Simulation summary

compound	space group	theory	remark	ΔH_mix relative to Cr2B (I4/mcm) and V2B (I4/mcm) [meV atom⁻¹]
vanadium chromium boride (VCrB)	Ima2, orthorhombic	rMS-RPBEl	doubtful: the cell and its end members may not have kept one structure	-12.14